DFT results

crystal	space group	functional	result
A15 Nb3Bi	-	SevenNet-0 (machine-learned potential)	Voigt–Reuss–Hill shear modulus 29.02 GPa; Young's modulus E in the Hill approximation 80.65 GPa; stiffness matrix element C11 196.3 GPa; stiffness matrix element C12 84.92 GPa; stiffness matrix element C44 18.16 GPa; Poisson's ratio (Hill) 0.390
ordered ZnTe0.75Se0.25	P-43m	PET-OMAD-S+D3(BJ) (machine-learned potential)	Voigt–Reuss–Hill shear modulus 23.78 GPa; Young's modulus E in the Hill approximation 62.67 GPa; highest Γ-point phonon frequency of the simulation cell 205.6 cm-1; mixing energy relative to ZnSe and ZnTe in the F-43m structure 15.29 meV per atom
Bi2InGaO6	R3	SevenNet-0 (machine-learned potential)	Voigt–Reuss–Hill shear modulus 43.36 GPa; Young's modulus E in the Hill approximation 117.6 GPa; highest Γ-point phonon frequency of the simulation cell 532.4 cm-1; mixing energy relative to BiInO3 and BiGaO3 in the R32 structure -0.393 meV per atom
MoSeTe	R3m	PET-OMAD-S+D3(BJ) (machine-learned potential)	Voigt–Reuss–Hill shear modulus 51.88 GPa; Young's modulus E in the Hill approximation 130.2 GPa; stiffness matrix element C11 213.0 GPa; stiffness matrix element C12 25.39 GPa; stiffness matrix element C13 38.89 GPa; stiffness matrix element C33 168.3 GPa
W4Mo3N7	P-6m2	MACE-MPA-0 (machine-learned potential)	Voigt–Reuss–Hill shear modulus 207.4 GPa; Young's modulus E in the Hill approximation 539.5 GPa; stiffness matrix element C11 717.8 GPa; stiffness matrix element C12 356.7 GPa; stiffness matrix element C13 248.1 GPa; stiffness matrix element C33 927.2 GPa
HgInAlO4	R3m	DFT-PBE	Voigt–Reuss–Hill shear modulus 22.07 GPa; Young's modulus E in the Hill approximation 63.05 GPa; stiffness matrix element C11 193.2 GPa; stiffness matrix element C12 108.4 GPa; stiffness matrix element C13 117.0 GPa
SnPtS2Se2	C2/m	PBE+D3(BJ)	Voigt–Reuss–Hill shear modulus 23.77 GPa; Young's modulus E in the Hill approximation 59.06 GPa; Poisson's ratio (Hill) 0.242
HfPbSi4N8	R3m	GFN1-xTB (tight binding)	Voigt–Reuss–Hill shear modulus 89.90 GPa; Young's modulus E in the Hill approximation 228.4 GPa; stiffness matrix element C11 294.6 GPa; stiffness matrix element C12 108.2 GPa; stiffness matrix element C13 103.4 GPa; stiffness matrix element C33 275.5 GPa
zinc-blende SiGe	F-43m	rev-vdW-DF2	Voigt–Reuss–Hill shear modulus 55.89 GPa; Young's modulus E in the Hill approximation 133.7 GPa; stiffness matrix element C11 129.6 GPa; stiffness matrix element C12 45.26 GPa; stiffness matrix element C44 67.47 GPa; Poisson's ratio (Hill) 0.196
LaFePtSi2	I-4m2	MACE-MPA-0 (machine-learned potential)	Voigt–Reuss–Hill shear modulus 68.48 GPa; Young's modulus E in the Hill approximation 170.8 GPa; stiffness matrix element C11 216.5 GPa; stiffness matrix element C12 58.62 GPa; stiffness matrix element C13 80.01 GPa; stiffness matrix element C33 149.4 GPa
KRb3Hg2O4	Amm2	DFT-PBE	Voigt–Reuss–Hill shear modulus 11.85 GPa; Young's modulus E in the Hill approximation 30.52 GPa; highest Γ-point phonon frequency of the simulation cell 591.3 cm-1
ordered NbAs1.5P0.5	C2/m	MACE-MPA-0 (machine-learned potential)	Voigt–Reuss–Hill shear modulus 74.28 GPa; Young's modulus E in the Hill approximation 191.3 GPa
HfZr4TiN6	Cm	PET-MAD-S 1.6 (machine-learned potential)	Voigt–Reuss–Hill shear modulus 168.8 GPa; Young's modulus E in the Hill approximation 409.5 GPa; Poisson's ratio (Hill) 0.213
ordered In0.5Ga0.5N	C2/m	GFN1-xTB (tight binding)	Voigt–Reuss–Hill shear modulus 64.44 GPa; Young's modulus E in the Hill approximation 164.1 GPa; Poisson's ratio (Hill) 0.273; speed of sound (longitudinal, polycrystalline) 5.421 km/s; transverse sound velocity vt of the polycrystalline aggregate 3.030 km/s; elastic Debye temperature θD 431.9 K
Zr3CN2	Immm	PET-MAD-S 1.6 (machine-learned potential)	Voigt–Reuss–Hill shear modulus 154.9 GPa; Young's modulus E in the Hill approximation 374.7 GPa
TiSnSiO6	P1	rigid-ion Morse (force field)	Voigt–Reuss–Hill shear modulus 33.99 GPa; Young's modulus E in the Hill approximation 85.52 GPa; highest Γ-point phonon frequency of the simulation cell 969.3 cm-1; Poisson's ratio (Hill) 0.258; speed of sound (longitudinal, polycrystalline) 5.440 km/s; transverse sound velocity vt of the polycrystalline aggregate 3.106 km/s
ordered PdSi0.75Ge0.25	R3	PET-OMAD-S (machine-learned potential)	Voigt–Reuss–Hill shear modulus 22.35 GPa; Young's modulus E in the Hill approximation 64.00 GPa; highest Γ-point phonon frequency of the simulation cell 287.1 cm-1; mixing energy relative to PdSi and PdGe in the P213 structure 7.825 meV per atom; Poisson's ratio (Hill) 0.432; speed of sound (longitudinal, polycrystalline) 4.686 km/s
Pb2Sn4S3Se3	Pm	DFT (LDA)	Voigt–Reuss–Hill shear modulus 22.36 GPa; Young's modulus E in the Hill approximation 58.83 GPa; Poisson's ratio (Hill) 0.315
Fe4CoNi2	R-3m	PET-OMat-S (machine-learned potential)	Voigt–Reuss–Hill shear modulus 47.88 GPa; Young's modulus E in the Hill approximation 131.1 GPa; stiffness matrix element C11 284.8 GPa; stiffness matrix element C12 129.5 GPa; stiffness matrix element C13 83.93 GPa; stiffness matrix element C33 332.1 GPa
CsRbBi2F8	P2/m	DFT-PBEsol	Voigt–Reuss–Hill shear modulus 20.46 GPa; Young's modulus E in the Hill approximation 53.68 GPa; highest Γ-point phonon frequency of the simulation cell 421.5 cm-1
WMoGeSi3	Amm2	PET-OMAD-S (machine-learned potential)	Voigt–Reuss–Hill shear modulus 156.2 GPa; Young's modulus E in the Hill approximation 372.5 GPa; Poisson's ratio (Hill) 0.192; speed of sound (longitudinal, polycrystalline) 6.820 km/s; transverse sound velocity vt of the polycrystalline aggregate 4.209 km/s; elastic Debye temperature θD 577.6 K
Zr3WCo2Si3	Amm2	MACE-MPA-0 (machine-learned potential)	Voigt–Reuss–Hill shear modulus 86.76 GPa; Young's modulus E in the Hill approximation 226.0 GPa; highest Γ-point phonon frequency of the simulation cell 383.5 cm-1
Cd2Zn2Te3Se	R3m	DFT (LDA)	Voigt–Reuss–Hill shear modulus 19.01 GPa; Young's modulus E in the Hill approximation 50.71 GPa; stiffness matrix element C11 78.10 GPa; stiffness matrix element C12 36.59 GPa; stiffness matrix element C13 34.66 GPa; stiffness matrix element C33 90.28 GPa
CdTiPAs	R3m	PET-OMat-S (machine-learned potential)	Voigt–Reuss–Hill shear modulus 8.82 GPa; Young's modulus E in the Hill approximation 25.07 GPa; stiffness matrix element C11 84.85 GPa; stiffness matrix element C12 65.23 GPa; stiffness matrix element C13 37.68 GPa; stiffness matrix element C33 54.89 GPa
Zn2GaAlIn2O8	C2/m	MACE-MPA-0+D3(BJ) (machine-learned potential)	Voigt–Reuss–Hill shear modulus 70.42 GPa; Young's modulus E in the Hill approximation 184.8 GPa; highest Γ-point phonon frequency of the simulation cell 624.0 cm-1; mixing energy relative to Zn2GaAl3O8 and Zn2GaIn3O8 in the R-3m structure 33.12 meV per atom; Poisson's ratio (Hill) 0.312; speed of sound (longitudinal, polycrystalline) 6.552 km/s
InGaS3	R3c	PET-MAD-S 1.6 (machine-learned potential)	Voigt–Reuss–Hill shear modulus 14.33 GPa; Young's modulus E in the Hill approximation 40.40 GPa; stiffness matrix element C11 123.0 GPa; stiffness matrix element C12 79.97 GPa; stiffness matrix element C13 39.90 GPa; stiffness matrix element C33 115.1 GPa
In3GaAl2As6	Pm	PET-OMat-S (machine-learned potential)	Voigt–Reuss–Hill shear modulus 30.29 GPa; Young's modulus E in the Hill approximation 76.81 GPa; highest Γ-point phonon frequency of the simulation cell 333.3 cm-1; mixing energy relative to In2AlAs3 and Ga2AlAs3 in the Pm structure 11.31 meV per atom; Poisson's ratio (Hill) 0.268; Vickers hardness (empirical model) 4.574 GPa
In2SeS	R3m	MACE-MPA-0+D3(BJ) (machine-learned potential)	Voigt–Reuss–Hill shear modulus 15.44 GPa; Young's modulus E in the Hill approximation 38.85 GPa; stiffness matrix element C11 73.61 GPa; stiffness matrix element C12 28.28 GPa; stiffness matrix element C13 8.50 GPa; stiffness matrix element C33 31.93 GPa
NaCuCl2	P3m1	DFT-PBE	Voigt–Reuss–Hill shear modulus 3.17 GPa; Young's modulus E in the Hill approximation 9.16 GPa; stiffness matrix element C11 36.08 GPa; stiffness matrix element C12 23.42 GPa; stiffness matrix element C13 19.53 GPa; stiffness matrix element C33 48.90 GPa
Ga2AlP2As	P3m1	PET-MAD-S 1.6 (machine-learned potential)	Voigt–Reuss–Hill shear modulus 45.73 GPa; Young's modulus E in the Hill approximation 113.8 GPa; stiffness matrix element C11 143.3 GPa; stiffness matrix element C12 43.62 GPa; stiffness matrix element C13 34.57 GPa; stiffness matrix element C33 155.2 GPa
SnPtS4	P2/m	SevenNet-l3i5+D3(BJ) (machine-learned potential)	Voigt–Reuss–Hill shear modulus 24.45 GPa; Young's modulus E in the Hill approximation 61.66 GPa; Poisson's ratio (Hill) 0.261
BeNi3Al2	Cmmm	MACE-MPA-0 (machine-learned potential)	Voigt–Reuss–Hill shear modulus 77.28 GPa; Young's modulus E in the Hill approximation 201.9 GPa